Computed values

Task: estimate the RPBE//rev-vdW-DF2 result for the reaction H2* → 2 H* on Ir(111) precovered with 2.5 (Cp) per nm² (1.61 nm² cell) (remark: the saddle is mainly another motion than the bond's breaking).
Answer: activation barrier from the adsorbed reactant 0.38 eV, reverse activation barrier from the separately adsorbed products 0.97 eV and energy of the transition state relative to the gas-phase reactant 0.38 eV

Q: What does transition-state theory on RPBE with r²SCAN+rVV10's prefactor give for an isolated Pd adatom at a close-packed step edge of Al(100) (remark: the same calculation in r2SCAN+rVV10 missed its lab check on barriers; the prefactor is assumed, and may be tenfold off)?
A: The rate per path of descending the step by exchange (25 °C) is 67000 s⁻¹, the rate per path of descending the step by exchange (100 °C) is 2.3e+06 s⁻¹, the rate per path of descending the step by exchange (250 °C) is 1.3e+08 s⁻¹ and the rate per path of descending the step by exchange (400 °C) is 1.3e+09 s⁻¹.

Q: What does transition-state theory on r²SCAN+rVV10 give for a single Mg adatom on Si(100)-(2×1), with one OH and one H on each dimer, and every OH on the same side of the row (remark: this method missed its lab check on barriers; the adatom is only metastable, as it can react with the surface; the search for paths was incomplete; may depend on the cell and k-mesh; the prefactor is assumed, and may be tenfold off)?
A: The rate per path of hopping in the second easiest direction (25 °C) is 0.55 s⁻¹, the rate per path of hopping in the second easiest direction (100 °C) is 290 s⁻¹, the rate per path of hopping in the second easiest direction (250 °C) is 400000 s⁻¹ and the rate per path of hopping in the second easiest direction (400 °C) is 2.3e+07 s⁻¹.

Task: estimate the DD-r²SCAN result for hydrogen at an interstitial site (H_i) in bixbyite Y2O3 (net spin 1 μB at charge 0 and 0 μB at charge -1, in a metastable form at charge 0) (remark: one charge is never the lowest (negative U); such barriers missed their lab check, and real ones can be far lower).
Answer: classical capture barrier from the configuration-coordinate curves (electron capture at charge 0) 1.10 eV and Marcus capture barrier (electron capture at charge 0) 1.30 eV

Q: What does r²SCAN+rVV10//rev-vdW-DF2 give for the reaction 5 Ni(tmeda)Cl2(g) + 13/2 [Al(N(CH3)2)3]2(g) → Ni5Al3(s) + 10 Al(N(CH3)2)2Cl(g) + 5 tmeda(g) + 19 CH3NCH2(g) + 19/2 H2(g) (tmeda: tetramethylethylenediamine) (remark: this method missed its lab check, putting depositions too far uphill)?
A: The electronic reaction energy is 34.70 eV, the reaction free energy with each gas at 1 bar (200 °C) is 4.37 eV, the reaction free energy with each gas at 1 bar (300 °C) is -1.06 eV and the reaction free energy with each gas at 1 bar (400 °C) is -6.49 eV.

Q: What does r²SCAN with half a core hole give for an O atom (neighbours Zn at 1.98 Å (which has 4 O), In at 2.15 Å (5 O), In at 2.21 Å (6 O), In at 2.22 Å (5 O)) in amorphous ternary oxide containing indium and zinc in a mole ratio of 2 to 1 (defect-free, quenched sample 8, 1 eV broadening, energy scale calibrated to ZnO's measured peak) (remark: such values missed their lab check; a learned potential made the glass)?
A: The onset of the O K-edge absorption (where the cross-section reaches 0.25 Mb) is 531.64 eV, the centroid of the O K-edge absorption (over 528 to 548 eV) is 538.32 eV, the peak energy of the O K-edge absorption (1st of 2 peaks) is 534.2 eV and the peak energy of the O K-edge absorption (2nd of 2 peaks) is 537.5 eV.

Task: estimate the BEEF-vdW on rescaled rev-vdW-DF2 geometries result for interstitial F in the Cu(110) subsurface (1.8 F atoms/nm², most stable site 2.15 to 4.3 Å deep) (remark: the same calculation in rev-vdW-DF2 missed its lab check on pure metals; a whole plane shifted sideways, so it may depend on the slab's size; metastable, as a structure with a displaced host atom lies lower; reference state: has an imaginary mode, so a lower structure may lie near).
Answer: energy relative to F on the surface 2.99 eV

Task: estimate the RPBE on rescaled r²SCAN geometries result for one additional F atom incorporated in an amorphous Ir45Ta55 matrix (in one cell, at the highest saddle of the easiest endless path, with nearby atoms Ta 2.04, Ta 2.09, Ta 2.26 Å away, without zero-point energy) (remark: not checked against measurements; for H in metallic glasses such barriers are mostly above the measured ones; a learned potential made the glass).
Answer: activation energy of permeation (per atom, from F2 gas) 0.12 eV and activation energy of diffusion 2.44 eV

Task: estimate the PBEsol on HSE06 geometries result for F on O's site next to interstitial H in theta-Al2O3 [C2/m] (charge -1, spin 1/2, on the O site with 3 Al at a mean 1.83 Å, about C1 symmetry, nucleus: Al with 4 O at 1.78 to 1.83 Å, 2.61 Å from the atom with the most spin) (remark: this charge is never the stable one; the isotropic part lacks core polarization).
Answer: isotropic ²⁷Al hyperfine coupling a 183 MHz and axial ²⁷Al hyperfine coupling b (A∥ = a + 2b) 12.1 MHz

Q: What does DD-PBE0 on HSE06 geometries give for Os on Hf's site in monoclinic HfO2 [P21/c] (charge -3, spin 1/2, about C1 symmetry, nucleus: Hf with 7 O at 2.06 to 2.32 Å and 1 Os at 2.62 Å, 2.62 Å from the atom with the most spin) (remark: hardly checked against measurements for such a metal; this charge is never the stable one; the isotropic part lacks core polarization)?
A: The isotropic ¹⁷⁷Hf hyperfine coupling a is -10.8 MHz and the axial ¹⁷⁷Hf hyperfine coupling b (A∥ = a + 2b) is -0.80 MHz.

Task: estimate the RPBE on rescaled r²SCAN geometries result for a free-standing 2.03 nm diameter [110] nanowire of Al3Sc [Pm-3m] (110 atoms per repeat, as Al82Sc28, 300 K, current along the wire) (remark: not checked against measurements; a slightly lower magnetic state may exist).
Answer: ballistic conductance 13.1 G₀, ballistic conductance per cross-sectional area 0.304 ×10¹⁵ S/m², ratio to the bulk's ballistic conductance per area 0.542 and ratio to the bulk's conductivity (at the same constant relaxation time) 0.179

Task: estimate the DD-r²SCAN result for mercury at the indium position (Hg_In) in bixbyite In2O3 [Ia-3] (on the In site with 6 O neighbours at a mean 2.19 Å, net spin 0 μB at charge +1 and 1 μB at charge 0) (remark: a lower electronic state was found; such values missed their lab check).
Answer: relaxation energy (charge +1, from the geometry of charge 0) 0.89 eV, Huang Rhys factor (charge +1, from the geometry of charge 0) 20, effective phonon energy (charge +1, along the +1/0 configuration coordinate) 39 meV, relaxation energy (charge 0, from the geometry of charge +1) 1.09 eV, Huang Rhys factor (charge 0, from the geometry of charge +1) 26 and effective phonon energy (charge 0, along the +1/0 configuration coordinate) 37 meV

Task: estimate the HSE06 on r²SCAN geometries result for an O atom (bonded to 3 Ga; 3.78 Å from the defect) at an O vacancy (charge +2; the missing O was bonded to 3 Ga; nearest metals Ga at 2.3 Å, Ga at 2.3 Å, Ga at 2.9 Å, Ga at 3.0 Å and Zn at 3.3 Å) in amorphous ternary oxide containing gallium and zinc in a mole ratio of 5 to 1 (remark: such values missed their lab check; a learned potential made the glass; includes a lasting rearrangement of the glass).
Answer: quadrupole coupling C_Q of ¹⁷O 5.65 MHz

Task: estimate the DD-PBE0 on HSE06 geometries result for Be on B's site in h-BN [P63/mmc] (at the measured lattice, charge 0, spin 1/2, about C2v symmetry, nucleus: N with 3 B at 1.44 to 1.47 Å, 4.45 Å from the atom with the most spin).
Answer: isotropic ¹⁴N hyperfine coupling a 2.60 MHz, axial ¹⁴N hyperfine coupling b (A∥ = a + 2b) 2.94 MHz and net spin on the atom (in its Voronoi cell) 0.056 electrons

Q: What does DFT (r2SCAN) give for technetium at the silicon position (Tc_Si) in zinc-blende Si0.5Ge0.5 (an ordered alloy, in its lowest form at each charge) (remark: not checked against measurements)?
A: The isotropic principal value of the elastic dipole (positive if it expands the crystal) (charge +1, Fermi level at the valence band top) is 2.5 eV.

Task: estimate the DFT (r2SCAN) result for a Si dangling bond (backed by three Si, a model of the Pb1 centre) with Sb in place of the Si near the interface of Si4O5N2 on Si(001) (1.1 Å into the Si from interface 2) (remark: one site in one model; one charge is only metastable; the same calculation in HSE06 missed its lab check).
Answer: transition level above valence band of Si (+2/+1) -0.11 eV, transition level above valence band of Si (+2/0) -0.46 eV and transition level above valence band of Si (+1/0) -0.82 eV

Task: estimate the r²SCAN + one-dimensional multiphonon theory with HSE06 coupling result for cobalt at the aluminum position (Co_Al) in Al1 N1 (net spin 4 μB at charge 0 and 3 μB at charge -1) (remark: other routes probably dominate; depends on where the coupling is taken; such values missed their lab check badly, and real capture can be far faster).
Answer: direct multiphonon capture cross-section at 300 K (hole capture at charge -1) 2.2e-20 cm²

Task: estimate the harmonic transition-state theory on RPBE//rev-vdW-DF2 result for the reaction Ru(dmpd)2* → Ru(dmpd)* + dmpd* on Ru(0001) precovered with 5.0 O per nm² (1.59 nm² cell, dmpd: 2,4-dimethylpentadienyl) (remark: any barrier to entering the layer is left out; DFT didn't follow the whole path; may be too fast, as any rise to the separated fragments isn't counted).
Answer: log10 of the reaction probability per collision from the gas (300 °C, if the layer doesn't block it) -24.7

Task: estimate the binary-encounter-Bethe (BEB) theory on G0W0 levels//ωB97X-D3(BJ) result for gaseous AuMe(N2) (name: (dinitrogen)(methyl)gold) (remark: not checked against measurements).
Answer: total electron-impact ionization cross section at 10 eV 0.139 Å², total electron-impact ionization cross section at 12 eV 0.825 Å², total electron-impact ionization cross section at 15 eV 2.47 Å², total electron-impact ionization cross section at 20 eV 5.20 Å², total electron-impact ionization cross section at 30 eV 9.21 Å² and total electron-impact ionization cross section at 50 eV 12.4 Å²

Q: What does DFT (r2SCAN) give for an O atom (bonded to 1 In, 1 Ga and 2 Zn; to 1 In, 1 Ga and 1 Zn without the defect; 2.65 Å from the defect) at an O vacancy with one H 2.2 Å away (charge -1; as H on metal; the missing O was bonded to 1 In and 2 Ga; the metals nearest to the vacant site are Ga at 1.0 Å, Ga at 1.8 Å, In at 2.7 Å, In at 3.0 Å and Zn at 3.4 Å) in amorphous In-Ga-Zn oxide (In:Ga:Zn = 2:1:1) (remark: such values missed their lab check; a learned potential made the glass; metals trap two of the electrons, and in HSE06 such forms are almost never as stable as charge +1)?
A: The quadrupole coupling C_Q of ¹⁷O is 2.66 MHz and the field-gradient asymmetry η is 0.33.

Q: What does HISS give for a Si dangling bond (backed by two Si and one Ge, a centre of the Pb family) near the interface of SiO2 on Si0.5Ge0.5(001) strained to the silicon lattice (0.9 Å into the Si0.5Ge0.5 from interface 1, total charge 0, reaction: Si• + NH3 → Si-NH2 + H) (remark: one path at one site in one model; the bonds that change differ from those named; the released atom ends up bonded, not free; may include a change elsewhere in the stack; not checked against measurements)?
A: The energy of the transition state relative to the neutral dangling bond alone and NH3 in the gas is 0.90 eV.

Q: What does DFT (r2SCAN) give for an O atom (bonded to 1 In, 1 Ga and 1 Zn; 3.26 Å from the defect) at an O vacancy holding one H (charge -1; as H on metal; the missing O was bonded to 1 In, 2 Ga and 1 Zn; nearest metals Zn at 2.1 Å, In at 2.2 Å, Ga at 2.2 Å, Ga at 2.8 Å and Zn at 3.1 Å) in amorphous InGaZnO_x (In/Ga/Zn molar ratio 1/4/1) (remark: such values missed their lab check; a learned potential made the glass; it may ionize in a larger cell; metals trap two of the electrons, and in HSE06 such forms are almost never as stable as charge +1)?
A: The quadrupole coupling C_Q of ¹⁷O is 4.25 MHz and the field-gradient asymmetry η is 0.60.

Q: What does r²SCAN ΔSCF on r²SCAN+rVV10 geometries give for a C atom (in C8H19HfN2; bonded to H, N, C and Hf) of the adsorbed product of the step O-Hf(NEt2)3* → O-Hf(NEt2)(NEtCHMe)* + HNEt2 (earlier: Hf(NEt2)4 binds at O-H and loses NEt2 as HNEt2) on OH-terminated α-cristobalite SiO2(101) bearing 4.9 single Si–OH groups per square nanometer (coverage 0.61 per nm²) (remark: not checked against measurements; the product may have lower forms)?
A: The core-level C 1s binding-energy shift (relative to C bonded to 2 H, N and C in gaseous Hf(NEt2)4, a mean over 8 such atoms) is -1.89 eV, the initial-state part of the C 1s shift (relative to C bonded to 2 H, N and C in gaseous Hf(NEt2)4, a mean over 8 such atoms) is -0.89 eV and the final-state (screening) part of the C 1s shift (relative to C bonded to 2 H, N and C in gaseous Hf(NEt2)4, a mean over 8 such atoms) is -1.00 eV.

Task: estimate the r²SCAN+rVV10 result for HCl-dosed hydroxylated m-ZrO2(001), 7.5 bridging OH/nm² before dosing and 0.9 HCl/nm² adsorbed (1.07 nm² cell).
Answer: mean Bader charge before the modification (surface Zr bonded to 1 Cl of the added atoms) 2.65 e, mean Bader charge after the modification (surface Zr bonded to 1 Cl of the added atoms) 2.67 e, mean length of the intact back bonds to O before the modification (surface Zr bonded to 1 Cl of the added atoms) 2.110 Å and mean length of the intact back bonds to O after the modification (surface Zr bonded to 1 Cl of the added atoms) 2.168 Å